Computed values

PBEsol+DMFT predicts that Ir<sub>12</sub>Co<sub>2</sub>Ni (I4/m) (+0.8% equibiaxial strain in (001)) has a calculated energy band gap of 0.0 eV.

r²SCAN gives NbW<sub>3</sub>Mo (Fmm2) (uniaxial strain ε = +2% along [010]) a calculated energy band gap of 0.0 eV.

revTPSS predicts that Mg<sub>3</sub>IrO<sub>6</sub> (R-3) (+2% equibiaxial strain in (0001)) has a calculated energy band gap of 0.0 eV.

HSE predicts that CdGa<sub>4</sub>Sb<sub>4</sub>Se (Cm) has a calculated energy band gap of 0.7 eV.

HSE predicts that MgCdZn<sub>2</sub>Se<sub>4</sub> (I-42m) has a calculated energy band gap of 2.4 eV.

M06 predicts that Ga<sub>8</sub>P<sub>7</sub>Sb (I-42m) has a calculated energy band gap of 2.3 eV.

r²SCANh predicts that TeO<sub>2</sub> (C2) has a calculated energy band gap of 3.8 eV. When TeO2 (amorphous) is measured, the optical gap is 3.79 eV (UV optical absorption).

HSE predicts that FeSnPb (Ima2) (collinear AFM, moments changing sign from one (100) plane to the next) has a calculated energy band gap of 0.0 eV.

rSCAN gives Sn<sub>3</sub>Ge<sub>5</sub> (R3m) a calculated energy band gap of 0.0 eV.

LDA+U gives Li8ZrSnO8 (Amm2) a calculated energy band gap of 3.2 eV.

HSE predicts that SrCaPd<sub>8</sub>Sn<sub>4</sub> (I422) has a calculated energy band gap of 0.0 eV.

HSE predicts that BaLa<sub>2</sub>Ir (R-3m) has a calculated energy band gap of 0.0 eV.

GW (G0W0@r²SCAN) gives 4H-ZnSe (relaxed from P63mc polymorph 2) a calculated energy band gap of 2.6 eV. As measured, ZnSe (F-43m) has a band gap of 2.58 eV (298 K).

LDA+SOC gives Mn<sub>2</sub>Zr<sub>2</sub>CGe<sub>2</sub> (I4/mmm) a calculated energy band gap of 0.0 eV.

r²SCAN+D3(BJ) predicts that K2SrPbI6 (Fm-3m) has a calculated energy band gap of 3.6 eV.

revTPSS predicts that RuPt<sub>3</sub> (P4/nmm) has a calculated energy band gap of 0.0 eV.

r²SCAN+D3(BJ)-ATM gives Zr4Si2CN (P-3m1) a calculated energy band gap of 0.0 eV.

GW (G0W0@r²SCAN) predicts that SrLaZnNbO<sub>6</sub> (P1) (in the unit cell of BaLaZnNbO<sub>6</sub>) has a calculated energy band gap of 5.3 eV.

r²SCAN+SOC predicts that BaZnPb<sub>6</sub> (P4/mmm) (in the unit cell of BaZnIn<sub>6</sub>) has a calculated energy band gap of 0.0 eV.

HSE12s gives Sc<sub>4</sub>PtAu<sub>2</sub>Ga (R-3m) (in the unit cell of Sc<sub>4</sub>PtCu<sub>2</sub>Ga) a calculated energy band gap of 0.0 eV.

WC predicts that TiO<sub>2</sub>(B) (C2/m) (uniaxial strain ε = +1% along [100]) has a calculated energy band gap of 2.8 eV. Experiment gives TiO2 (TiO2 (B), C2/m) a band gap of 3.0 eV (n-type).

OFR2 gives Al<sub>5</sub>N<sub>3</sub>PBi (R3m) a calculated energy band gap of 0.0 eV.

HSE gives V<sub>3</sub>W<sub>2</sub> (C2/m) a calculated energy band gap of 0.0 eV.

GW (G0W0@PBE) gives GaAl<sub>5</sub>As<sub>6</sub> (Pmm2) a calculated energy band gap of 1.9 eV.